Calculated properties

SevenNet-0 (machine-learned potential) run on orthorhombic Mg2Hg2SeTe3 (Pmm2) finished: volume = 33.9 Å³/atom
PBE+D3(BJ) run on trigonal MoVS3Te (P3m1), +1.2% biaxial strain in the (0001) plane finished: volume = 18.6 Å³/atom